1. NaLaCu2P2 in P-3m1: r²SCAN+rVV10 mean atomic volume 18.6 A^3/atom
2. Ni7Pt4 in P-1: r2SCAN mean atomic volume 12.6 A^3/atom